* Al on a Ru site at the Σ7 (321)[-111] symmetric tilt grain boundary of CsCl-structured RuAl, substituting for Ru 2.2 Å from the boundary plane, one antisite atom per 1.00 nm²: r2SCAN (remark: not checked against measurements) segregation energy E_seg (zero: solute substituting in bulk RuAl, negative: bound) -0.30 eV